Simulation summary

| Compound | Space group | Case | Method | Volume [Å³/atom] |
|---|---|---|---|---|
| V3C2F | P-4m2, no. 115 | biaxial ε∥ = +2.4%, (001) plane | PET-OMat-S (machine-learned potential) | 11.4 |